Calculated properties

| formula | space group | case | method | frequency of the lowest Γ-point optical mode (negative values denote imaginary frequencies) [cm⁻¹] |
|---|---|---|---|---|
| LaZrAg₂Sb₂ | P3̄m1, no. 164 | - | HSE06 | 59.08 |
| Ag₂CdGeSeTe₃ | Cm, no. 8 | uniaxial strain ∥ [100]: +2%, transverse dimensions constant | MACE-MPA-0 (machine-learned potential) | 32.66 |